Calculations on a substitutional cadmium impurity at the gallium site complexed with a substitutional calcium impurity at the gallium site in GaN (gallium mononitride) (charge -1, spin 1/2, about Cs symmetry, nucleus: Cd with 4 N at 2.15 to 2.18 Å, part of the defect, 2.18 Å from the atom with the most spin) with DFT-HSE06 (remark: the isotropic part lacks core polarization) yield an isotropic ¹¹¹Cd hyperfine coupling a of 183 MHz and an axial ¹¹¹Cd hyperfine coupling b (A∥ = a + 2b) of -13.4 MHz.